Calculated properties

Crystal  Theory  Remark  Result
NbN(10$\bar{1}$0) (P$\bar{6}$m2)/Li$_2$S(111) (Fm$\bar{3}$m) Schottky contact  r²SCAN+rVV10 with HSE06 band edges  this method failed a lab check: a barrier's change between two metals on one substrate  Schottky barrier height for electrons 3.84 eV; Schottky barrier height for holes 0.486 eV
Ni$_3$S$_2$(10$\bar{1}$1) (R32)/BaMoO$_4$(001) (I4$_1$/a)  r²SCAN+rVV10  -  closest atomic contact across the interface 2.03 Å; interface dipole 0.744 eV
I4/mmm In(101) on I4/mmm NbPd3(001)  r²SCAN+rVV10  -  work of separation per unit area 2.84 J/m2; closest atomic contact across the interface 2.71 Å; work function difference (In minus NbPd$_3$) -0.719 eV
4H-SiC–a-Y$_2$Zr$_2$O$_7$ interface  dielectric-dependent PBE0  a learned potential made the glass  calculated E$_g$ of the dielectric 5.72 eV